## fluorite-type PrH2
revTPSS results
formation energy from the elements: -0.69 eV per atom
observed: formation enthalpy -200 kJ/mol (single crystal, 298 K)